Cu$_2$CdSiSSe$_3$ in Cm, +1.6% uniaxial strain along [100] / HSE06 / longest Cd–neighbour distance in the first coordination sphere: 2.692 Å / average transverse strain: -0.544 %
CdHg$_4$Se$_3$Te$_2$ in Imm2, +1.6% biaxial strain in the (001) plane / r²SCAN / longest Cd–neighbour distance in the first coordination sphere: 2.824 Å / strain component in the direction normal to (001): -2.473 %
CdBe$_3$S$_3$Se in Pmm2, +3% uniaxial strain along [100] / HSE06 / longest Cd–neighbour distance in the first coordination sphere: 2.509 Å / average transverse strain: -0.675 %
ZnCdSn$_2$P$_3$As in P1 / HSE06 / longest Cd–neighbour distance in the first coordination sphere: 2.638 Å
MgCd$_4$S$_2$Se$_3$ in Imm2, +1.5% biaxial strain in the (001) plane / r²SCAN / longest Cd–neighbour distance in the first coordination sphere: 2.653 Å / strain component in the direction normal to (001): -2.294 %
CdBe$_4$S$_2$Se$_3$ in Imm2, +3% uniaxial strain along [010] / r²SCAN / longest Cd–neighbour distance in the first coordination sphere: 2.608 Å / average transverse strain: -0.672 %
Cd2MnI5Cl in Cm, -1.5% uniaxial strain along [100] / r2SCAN+rVV10 / longest Cd–neighbour distance in the first coordination sphere: 3.027 Å / average transverse strain: 0.449 %
Sr$_4$ZnCdBi$_4$ in Cm, +1.2% biaxial strain in the (001) plane / r²SCAN / longest Cd–neighbour distance in the first coordination sphere: 3.111 Å / strain component in the direction normal to (001): -1.599 %